DFT results

Within MACE-MPA-0 (machine-learned potential), Pt3Ge (space group I4/mcm) (at 9 GPa) is found to have a volume of 15.0 Å^3/atom. C$_4$H$_5$N$_3$O$_5$ (space group P-1) (pressure: 1 GPa) was studied in HSE06+D3(BJ), where its calculated bandgap energy equals 3.56 eV. Cr2GaC MAX phase (space group P63/mmc) was studied in r2SCAN meta-GGA, where its enthalpy of formation equals -0.05 eV per atom. HfTiVTe$_6$ (space group P3m1) was studied in r2SCAN+rVV10, where its volume equals 28.0 Å^3/atom. Within DFT-LDA, Rh3Ni3Ru2Al8 (space group P4/mmm) (+0.5% biaxial strain in the (001) plane) is found to have a D(E) averaged from about 0.4 eV below to about 0.4 eV above E$_F$ of 0.350 states/eV per atom. GePb$_2$C$_2$Sn (space group I-4m2) was studied in DFT-LDA, where its calculated bandgap energy equals 0.00 eV. Within DFT (PBEsol), CdH$_{12}$TeO$_9$ (space group R3) is found to have a lowest zone-center optical phonon frequency (negative if imaginary) of 65.13 cm^-1, a direction-averaged optical dielectric constant of 2.914, a static refractive index n(0) averaged over directions of 1.707 and a signed birefringence (n$_ε$ − n$_ω$) of 0.000. Ni$_6$Au$_2$SnPb$_{11}$ (space group Pm) was studied in DFT (PBEsol), where its volume equals 21.8 Å^3/atom.